Calculated properties

rhombohedral LiAlS2 in R3m, (11-20) surface, 9.5 Å thin film by HSE06@PBE → electron affinity 3.48 eV
monoclinic Ge4S2SeTe in Cm, 2D form, 1L by LDA (remark: doubtful) → electron affinity 4.06 eV